Within r2SCAN+rVV10 shifted to the HSE06 gap, triclinic C28H28N2NiO2S4 in P-1 is found to have a principal refractive index at 589 nm (44° from b) of 1.75, a refractive index n for 589 nm light polarised at 38° to the c axis of 1.87 and a refractive index for 589 nm light polarised at an angle of 28° to the a-axis of 2.01.
monoclinic BeCe2SiC in P2_1/m was studied in r2SCAN, where its mean Ce Bader volume equals 21.2 Å3, its mean Be Bader volume equals 3.6 Å3, its mean Si Bader volume equals 32.8 Å3 and its mean C Bader volume equals 18.4 Å3.
monoclinic HgAg2K3F9 in C2/m was studied in r2SCAN, where its largest sphere-integrated spin magnetic moment equals 0.38 μB.
trigonal MoTaTi in P3m1 was studied in r2SCAN, where its electronic DOS at the Fermi energy equals 1.02 per eV per atom.